monoclinic ZrO2 (space group P21/c) by BEEF-vdW => isotropic shear modulus 82.5 GPa, E (polycrystalline average) 215 GPa, ν (polycrystalline) 0.301, elastic tensor component C11 306 GPa, elastic tensor component C12 152 GPa, elastic tensor component C13 90.1 GPa; vs measured: shear modulus 97 GPa (monoclinic, polycrystal, extrapolated to zero porosity), Young's modulus 250 GPa (monoclinic), Poisson's ratio 0.3 (monoclinic, ceramic)
lithium hydride (space group Fm-3m) by r2SCAN+D3 => highest zone-center phonon frequency with LO-TO splitting 1156 cm-1, ν_LO(Γ) 1156 cm-1; vs measured: zone-centre LO phonon 1114 cm⁻¹
1T-titanium diselenide by AM05 => isotropic shear modulus 16.4 GPa, E (polycrystalline average) 38.2 GPa, ν (polycrystalline) 0.164, elastic tensor component C11 102 GPa, elastic tensor component C12 20.8 GPa, elastic tensor component C13 2.4 GPa; vs measured: C11 120 GPa (trigonal, single crystal, inelastic neutron scattering), C12 42 GPa (trigonal, single crystal, inelastic neutron scattering)
Ce15B8N25 (space group R-3c) by HSE06+D3 => magnetic moment 0.19 μ_B/atom